{"formula": "Zn₂AuSbO₆", "sg": "P2₁/c", "xc": "r2SCAN+rVV10", "atomic volume [Å³/atom]": 11.6}
{"formula": "InGaSeS", "sg": "R3m", "case": "(10-17) face", "xc": "r2SCAN+rVV10", "remark": "may be polar", "surface energy [J/m^2]": 0.64}
{"formula": "GeSi₂O₂", "sg": "C2", "xc": "r²SCAN", "formation energy from the elements [eV per atom]": -1.75}
{"formula": "SrGe₂VO₆", "sg": "Pbcn", "xc": "r2SCAN+U", "maximum local magnetic moment [μ_B]": 2.25, "magnetization [T]": 0.00, "lowest energy among non-FM spin configurations, referenced to FM [meV per magnetic atom]": -40}
{"formula": "BaNi₂TiO₆", "sg": "Cmc2₁", "xc": "r2SCAN+U", "magnetization M [μB per atom]": 0.00}
{"formula": "WOI₂", "sg": "Pmmn", "xc": "HSE06+D3", "calculated smallest direct gap [eV]": 0.66, "D_calc [g/cm³]": 7.05}
{"formula": "Cs₂TlGaO₄", "sg": "I-4", "xc": "r2SCAN+rVV10", "formation energy from the elements [eV per atom]": -1.58}
{"formula": "Sr3Lu2Fe2Nb2As2N6S", "sg": "I4mm", "xc": "r²SCAN", "modulus of rigidity (G) [GPa]": 56, "modulus of elasticity [GPa]": 142}
{"formula": "Ni2Al2Si", "sg": "P-3m1", "xc": "r²SCAN", "magnetization M [μB per atom]": 0.00}
{"formula": "Ta₃SiBi₂", "sg": "P1", "case": "no spin", "xc": "r2SCAN+rVV10", "D_calc [g/cm³]": 11.82, "crystal binding energy relative to isolated atoms [eV per atom]": 6.04, "Fermi-level density of states [per eV per atom]": 0.478}
{"formula": "TcOsSb4", "sg": "P2/m", "case": "double counting: fixed, kelvin: 600", "xc": "PBEsol+DMFT at 600 K with a fixed double counting", "magnetic-ion contribution to the states at the poorer edge of the DMFT gap (0 if there is no gap or a wide band sets it) [%]": 0.00}
{"formula": "MgNiMnO₄", "sg": "Pmma", "xc": "r2SCAN+U", "atomic volume [Å³/atom]": 10.2}
{"formula": "Y₂Ge", "sg": "Amm2", "xc": "r²SCAN", "maximum local magnetic moment [μ_B]": 0.19, "magnetization [T]": 0.08, "absolute spin polarisation at the Fermi level [%]": 19, "lowest energy among non-FM spin configurations, referenced to FM [meV per magnetic atom]": 22}
{"formula": "Mo₃MnC", "sg": "P4/nmm", "xc": "r²SCAN", "bulk modulus K [GPa]": 206}
{"formula": "BaSrVWO₆", "sg": "R-3", "xc": "r2SCANh", "calculated band gap [eV]": 1.14}
{"formula": "Rb3BaNi2Ir2O12", "sg": "R3m", "case": "(10-11) surface", "xc": "r²SCAN", "surface energy [J/m^2]": 0.42}
{"formula": "ScMoO₃", "sg": "R-3", "xc": "r2SCAN+U", "magnetization M [μB per atom]": 0.00}
{"formula": "PtAuZnGa₃", "sg": "P4/nmm", "xc": "r²SCAN", "formation energy from the elements [eV per atom]": -0.41}
{"formula": "Sr4ScTaO8", "sg": "Cmmm", "xc": "r²SCAN", "calculated smallest direct gap [eV]": 3.58}
{"formula": "Nb₃VBe₄B₄", "sg": "P-6m2", "xc": "r²SCAN", "D_calc [g/cm³]": 5.82, "energy relative to competing phases [meV per atom]": 54, "crystal binding energy relative to isolated atoms [eV per atom]": 5.97, "Fermi-level density of states [per eV per atom]": 0.10}
{"formula": "Gd₃In₅O₁₂", "sg": "P-3m1", "case": "pair: Gd In", "xc": "a learned potential, in random cells that it relaxed and DFT didn't", "ordering energy from a machine-learning potential, with cells relaxed by the potential rather than by DFT [meV per atom]": 91}
{"formula": "YHf3N3", "sg": "Pnnm", "xc": "r²SCAN", "formation energy from the elements [eV per atom]": -1.68}
{"formula": "MnPd₄Pt₄", "sg": "I4/mmm", "xc": "r²SCAN", "maximum local magnetic moment [μ_B]": 4.08, "magnetization [T]": 0.56, "absolute spin polarisation at the Fermi level [%]": 9, "lowest energy among non-FM spin configurations, referenced to FM [meV per magnetic atom]": 15}
{"formula": "EuNb2V2", "sg": "P-3m1", "xc": "r²SCAN", "remark": "the magnetic order is undecided", "maximum local magnetic moment [μ_B]": 7.29, "magnetization [T]": 0.00, "absolute spin polarisation at the Fermi level [%]": 0.00}